| Compound | Case | Theory | Remark | Transition-state energy (relative to the separated reactants) [eV] | Activation barrier (from the adsorbed state) [eV] | Shift of the transition-state energy by the inhibitor (inhibited less uninhibited surface, each at its best site) [eV] |
|---|---|---|---|---|---|---|
| amorphous SiO2 with 4.1 OH per nm² | reaction O-H* + Ru(PhEt)(Et-chd) → O-Ru(PhEt)(Et-chd·H)* (Ru(PhEt)(Et-chd) = (1-ethyl-1,4-cyclohexadiene)(ethylbenzene)ruthenium) at a full inhibitor layer of bis(dimethylamino)dimethylsilane (bound by SiMe2(NMe2)2 + H* → SiC4H12N* + C2H7N; 2.1 per nm²), 1.45 nm² cell | rev-vdW-DF2//r²SCAN+rVV10 | not checked against measurements; a structure isn't fully relaxed; from a constrained structure, not a true saddle; includes a rearrangement of the surface; one patch of a glass that a learned potential made; the slab has a lower form | 3.31 | 4.10 | 3.95 |